| Compound | Space group | System | Method | Remark | Average electron effective mass [m₀] |
|---|---|---|---|---|---|
| C₂H₅N₃O₃ | Cc, monoclinic | at 4 GPa | HSE06+D3(BJ) | doubtful | 2.11 |
| Cu₆TiWSe₈ | F-43m, cubic | - | r2SCAN | - | 0.99 |
| tetragonal SrSnO₃ | I4/mcm, tetragonal | -1.2% [110] uniaxial strain | PBEsol | - | 0.29 |
| ScGe₃O₆H₃ | R3m, rhombohedral | - | TPSS | - | 0.86 |